Calculated properties

a-In-Zn-O (cation ratio In:Zn = 1:2), O atom (bonded to 1 In and 3 Zn at 1.94 to 2.36 Å), melt-quench model no. 5, without defects by r²SCAN (remark: such values missed their lab check; a learned potential made the glass) => nuclear quadrupole coupling constant C_Q of ¹⁷O 1.67 MHz, quadrupolar asymmetry 0.70
a-In-Ga-O (cation ratio In:Ga = 1:2), O atom (bonded to 1 In and 2 Ga at 1.82 to 2.12 Å) (the lower in coupling of 2 such), melt-quench model no. 6, without defects by r²SCAN (remark: such values missed their lab check; a learned potential made the glass) => nuclear quadrupole coupling constant C_Q of ¹⁷O 5.04 MHz, quadrupolar asymmetry 0.52
amorphous Ga2O3, O atom (bonded to 3 Ga; 3.16 Å from the defect) at an O vacancy holding two H (charge 0; as two H on metals; the missing O was bonded to 3 Ga; nearest metals Ga at 1.6 Å, Ga at 2.0 Å, Ga at 2.1 Å, Ga at 3.0 Å and Ga at 3.6 Å) by HSE06 on r2SCAN geometries (remark: such values missed their lab check; a learned potential made the glass) => nuclear quadrupole coupling constant C_Q of ¹⁷O 5.65 MHz
amorphous InGaZnO_x (In/Ga/Zn molar ratio 1/4/1), O atom (bonded to 3 Ga at 1.86 to 1.87 Å), melt-quench model no. 5, without defects by r²SCAN (remark: such values missed their lab check; a learned potential made the glass) => nuclear quadrupole coupling constant C_Q of ¹⁷O 6.01 MHz, quadrupolar asymmetry 0.35
a-Ga-Zn-O (cation ratio Ga:Zn = 1:1), O atom (bonded to 2 Ga and 2 Zn; 3.04 Å from the defect) at interstitial H (charge -1; as H on metal; nearest metals Zn at 1.6 Å, Zn at 1.8 Å, Ga at 3.1 Å, Ga at 3.1 Å and Zn at 3.3 Å) by LAK on r2SCAN geometries (remark: such values missed their lab check; a learned potential made the glass; usually not the lowest form at this charge) => nuclear quadrupole coupling constant C_Q of ¹⁷O -2.77 MHz
a-Ga-Zn-O (cation ratio Ga:Zn = 1:5), O atom (bonded to 4 Zn; 3.75 Å from the defect) at an O vacancy (charge 0; the missing O was bonded to 1 Ga and 2 Zn; nearest metals Zn at 1.6 Å, Zn at 1.6 Å, Ga at 2.4 Å, Zn at 2.7 Å and Zn at 2.8 Å) by HSE06 on r2SCAN geometries (remark: such values missed their lab check; a learned potential made the glass) => nuclear quadrupole coupling constant C_Q of ¹⁷O 2.29 MHz
a-Ga-Zn-O (cation ratio Ga:Zn = 2:1), O atom (bonded to 1 Ga and 3 Zn; 3.51 Å from the defect) at an O vacancy (charge 0; the missing O was bonded to 2 Ga and 1 Zn; nearest metals Ga at 1.5 Å, Ga at 1.5 Å, Zn at 2.3 Å, Ga at 2.9 Å and Ga at 3.3 Å) by LAK on r2SCAN geometries (remark: such values missed their lab check; a learned potential made the glass) => nuclear quadrupole coupling constant C_Q of ¹⁷O 2.62 MHz
a-In-Ga-O (cation ratio In:Ga = 1:1), O atom (bonded to 2 In and 1 Ga; 3.03 Å from the defect) at interstitial H (charge -1; as H on metal; nearest metals In at 1.8 Å, In at 2.1 Å, In at 3.1 Å, Ga at 3.3 Å and Ga at 3.3 Å) by HSE06 on r2SCAN geometries (remark: such values missed their lab check; a learned potential made the glass; usually not the lowest form at this charge; includes a lasting rearrangement of the glass) => nuclear quadrupole coupling constant C_Q of ¹⁷O 5.18 MHz
amorphous InGaZnO_x (In/Ga/Zn molar ratio 4/2/3), O atom (bonded to 1 In, 1 Ga and 1 Zn; 3.65 Å from the defect) at an O vacancy holding one H (charge -1; as H on metal; the missing O was bonded to 2 In and 2 Zn; nearest metals In at 1.7 Å, In at 2.1 Å, Zn at 2.3 Å, Zn at 2.3 Å and In at 3.2 Å) by LAK on r2SCAN geometries (remark: such values missed their lab check; a learned potential made the glass; metals trap two of the electrons, and in HSE06 such forms are almost never as stable as charge +1) => nuclear quadrupole coupling constant C_Q of ¹⁷O 3.60 MHz
amorphous InGaZnO_x (In/Ga/Zn molar ratio 3/1/1), O atom (bonded to 2 In and 2 Ga; to 2 In and 1 Ga without the defect; 3.71 Å from the defect) at an O vacancy with one H 2.1 Å away (charge -1; as H on metal; the missing O was bonded to 1 In and 3 Zn; the metals nearest to the vacant site are Zn at 1.6 Å, Zn at 1.9 Å, In at 2.0 Å, Zn at 2.7 Å and Zn at 3.3 Å) by r²SCAN (remark: such values missed their lab check; a learned potential made the glass; it may ionize in a larger cell; metals trap two of the electrons, and in HSE06 such forms are almost never as stable as charge +1) => nuclear quadrupole coupling constant C_Q of ¹⁷O 2.15 MHz, quadrupolar asymmetry 0.73
amorphous In-Ga-Zn oxide (In:Ga:Zn = 2:3:1), O atom (bonded to 1 In, 1 Ga and 1 Zn; 2.04 Å from the defect) at interstitial H (charge +1; as a hydroxyl; nearest metals In at 2.5 Å, In at 2.6 Å, In at 2.8 Å, In at 2.9 Å and Ga at 3.1 Å) by LAK on r2SCAN geometries (remark: such values missed their lab check; a learned potential made the glass) => nuclear quadrupole coupling constant C_Q of ¹⁷O 2.69 MHz
amorphous Ga-Zn oxide (Ga:Zn = 1:2), O atom (bonded to 4 Zn; 3.21 Å from the defect) at an O vacancy holding two H (charge +2; as one H on metal and a hydroxyl; the missing O was bonded to 1 Ga and 3 Zn; nearest metals Zn at 1.7 Å, Zn at 2.0 Å, Zn at 2.9 Å, Ga at 3.0 Å and Zn at 3.1 Å) by LAK on r2SCAN geometries (remark: such values missed their lab check; a learned potential made the glass; includes a lasting rearrangement of the glass) => nuclear quadrupole coupling constant C_Q of ¹⁷O 2.65 MHz
amorphous InGaZnO_x (In/Ga/Zn molar ratio 3/2/1), O atom (bonded to 1 In, 1 Ga and 2 Zn; 3.22 Å from the defect) at interstitial H (charge -1; as a hydroxyl; nearest metals Ga at 2.5 Å, In at 2.6 Å, Zn at 2.6 Å, Zn at 3.0 Å and In at 3.1 Å) by r²SCAN (remark: such values missed their lab check; a learned potential made the glass; it may ionize in a larger cell; metals trap two of the electrons, and in HSE06 such forms are almost never as stable as charge +1; includes a lasting rearrangement of the glass) => nuclear quadrupole coupling constant C_Q of ¹⁷O -2.05 MHz, quadrupolar asymmetry 0.61
amorphous InGaZnO_x (In/Ga/Zn molar ratio 10/1/1), O atom (bonded to 4 In; 3.36 Å from the defect) at interstitial H (charge +1; as a hydroxyl; nearest metals In at 2.4 Å, In at 2.6 Å, In at 2.7 Å, In at 2.8 Å and In at 3.1 Å) by r²SCAN (remark: such values missed their lab check; a learned potential made the glass; the sign means little, as η is near 1) => nuclear quadrupole coupling constant C_Q of ¹⁷O 2.86 MHz, quadrupolar asymmetry 0.93
amorphous InGaZnO_x (In/Ga/Zn molar ratio 5/1/6), O atom (bonded to 2 In and 1 Zn at 1.94 to 2.15 Å), melt-quench model no. 7, without defects by r²SCAN (remark: such values missed their lab check; a learned potential made the glass) => nuclear quadrupole coupling constant C_Q of ¹⁷O 4.56 MHz, quadrupolar asymmetry 0.48
a-In-Ga-O (cation ratio In:Ga = 3:1), O atom (bonded to 3 In at 2.02 to 2.14 Å), melt-quench model no. 5, without defects by HSE06 on r2SCAN geometries (remark: such values missed their lab check; a learned potential made the glass) => nuclear quadrupole coupling constant C_Q of ¹⁷O 4.89 MHz